ZrIrPtCu in Pmmm by r2SCAN meta-GGA -> ε″ (interband, 0.5 eV) 11, ε″ (interband, 0.75 eV) 16, ε″ (interband, 1 eV) 17, ε″ (interband, 1.25 eV) 19, ε″ (interband, 1.5 eV) 31, ε″ (interband, 2 eV) 41
Au2SnGe in R-3m by r2SCAN meta-GGA -> principal EFG component V_zz at the Sn site -0.78 ×10²¹ V/m², EFG asymmetry (Sn) 0.03, principal EFG component V_zz at the Ge site 3.42 ×10²¹ V/m², EFG asymmetry (Ge) 0.01, Ge quadrupolar coupling magnitude 16.2 MHz, highest NQR transition frequency for Ge 2.70 MHz
CsNaZnS2 in C2/c by r²SCAN+rVV10 -> electron effective mass along a direction 12° from [001] 0.27 mₑ, effective electron mass at 12° to the a* axis 0.29 mₑ, conduction-band effective mass along b 0.31 mₑ
Rb2BaAs2O6 in C2/m by r2SCAN meta-GGA -> E_above_hull 77 meV/atom, cohesive energy E_c 4.37 eV/atom, density 4.23 g/cm3